Task: estimate the DFT (PBEsol) result for an indium substitutional on lead in Pb1 Sn1 Ta6 (Pm-3, No. 200) (1/4 substitution).
Answer: substitutional energy -0.46 eV

Q: What does HSE06@PBE give for Al2 C1 O1 (P-6m2, No. 187)?
A: The theoretical energy gap is 2.83 eV.